Calculated properties

crystal, system, functional, remark, "C 1s core-level binding energy (CLBE, from the surface's pre-adsorption vacuum level, aligned to one measured peak) [eV]"
surface-hydroxylated m-ZrO₂(-111) (4.5 OH_br/nm²), "C atom (bonded to 2 O, and to O and Zr of the surface) of intact adsorbed CO2, at a coverage of 0.75/nm²", r2SCAN ΔSCF on r2SCAN+rVV10 geometries, "its lab check passed, but had no case like this; a bond of the surface opens; less sure, as electrons probably drifted into a level that the hole pulls down", 294.39